Cs2AuPI6 (P4/mmm) by PBEsol+D3(BJ) => calculated electronic band gap 0.0 eV
KYF4 (R-3m) by PBE0@PBE => calculated electronic band gap 10.2 eV
rhombohedral InScO₃ (R3̄, #148) by DFT (PBEsol) => calculated electronic band gap 3.2 eV
monoclinic Ni₂Cu₃Al₃ (C2/m, #12), (010) biaxial strain, ε = -1.5% by DFT (PBEsol) => calculated electronic band gap 0.0 eV
monoclinic Ti₂VCN₂ (C2/m, #12), (100) biaxial strain, ε = -1.5% by LAK => calculated electronic band gap 0.0 eV
cubic K₃W₄S₁₂ (Im3̄m, #229), at 8 GPa by DFT (PBEsol) => calculated electronic band gap 0.0 eV
InGa3Al2N6 (Cm), +1% biaxial strain in the (001) plane by HSE06@PBE => calculated electronic band gap 2.8 eV
tetragonal Sr₂TiMoO₆ (I4/m, #87), (110) biaxial strain, ε = +2% by HSE06 hybrid DFT => calculated electronic band gap 0.0 eV
orthorhombic Pb₂O₃ (Cmcm, #63), +2% strain applied along the [100] axis by GLLB-SC => calculated electronic band gap 1.6 eV
trigonal InScN₂ (P3m1, #156) by PBE0 => calculated electronic band gap 3.2 eV
D019 Ti₃Ga, (0001) biaxial strain, ε = +1.5% by DFT (PBEsol) => calculated electronic band gap 0.0 eV
trigonal Hg₄SSe₃ (P3m1, #156) by AM05 => calculated electronic band gap 0.0 eV
rhombohedral K₄CdP₂ (R3̄m, #166) by HSE06@PBE => calculated electronic band gap 1.5 eV
orthorhombic HfSi (Cmmm, #65), Cmmm symmetry prior to relaxation by DFT (PBE) => calculated electronic band gap 0.0 eV
orthorhombic HfZrO₄ (Cmmm, #65) by DFT (PBEsol) => calculated electronic band gap 3.6 eV
rhombohedral Cu₅F₃Cl₂ (R3̄m, #166), at 3 GPa by r2SCAN meta-GGA => calculated electronic band gap 0.0 eV
cubic AlLaO3 (Pm-3m) by DFT (PBEsol) => calculated electronic band gap 3.4 eV; vs experimental value: AlLaO3 (amorphous): band gap 5.6 eV
YC3O6H3 (R3m), on the lattice of NdC3O6H3 by DFT (PBEsol) => calculated electronic band gap 3.9 eV
rhombohedral LiNbO₃ (R3c, #161) by HSEsol => calculated electronic band gap 4.9 eV; vs experimental value: band gap 4.0 eV (approximate value)
brizziite (NaSbO₃) by DFT (PBEsol) => calculated electronic band gap 2.5 eV; vs experimental value: band gap 3.6 eV (ilmenite)
tetragonal ZnGeO₂ (P4/nmm, #129) by DFT (PBE) => calculated electronic band gap 0.0 eV
trigonal CaMgTe₂ (P3m1, #156), (0001) biaxial strain, ε = +3.6% by GW (G₀W₀@PBE) => calculated electronic band gap 3.0 eV
cubic C (Fd3̄m, #227) by PBE0 => calculated electronic band gap 6.0 eV; vs experimental value: band gap 5.5 eV (diamond, bulk)
HfZr2TiO8 (C222), +3% biaxial strain in the (001) plane by LAK => calculated electronic band gap 3.6 eV
Li2Co3NbO8 (R-3m), -3% uniaxial strain along [1-100] by LDA (VWN) => calculated electronic band gap 0.6 eV
CdZnO2 (P-4m2), +1.5% uniaxial strain along [100] by r2SCAN+rVV10 => calculated electronic band gap 0.3 eV
4H-SiC (P6₃mc, #186), uniaxially strained by +1% along [0001], zero transverse strain by HSE06@PBE => calculated electronic band gap 3.1 eV; vs experimental value: unstrained SiC (4H, P63mc): band gap 3.3 eV (approximate)
RuWCN (P-6m2) by DFT (PBE) => calculated electronic band gap 0.0 eV
Pb2TiSnO6 (Pmm2) by GW (G₀W₀@PBE) (remark: doubtful: the step to a band edge, which was taken from another method's bands, may not hold here) => calculated electronic band gap 3.6 eV
Ti2N2FBr, sheet by HSE06 hybrid DFT => calculated electronic band gap 1.6 eV
tetragonal PbSn₄Te₅ (I4/mmm, #139) by WC => calculated electronic band gap 0.0 eV
monoclinic Sn₃GeSi₂N₈ (Pm, #6), (001) biaxial strain, ε = +2.4% by DFT (PBEsol) => calculated electronic band gap 1.1 eV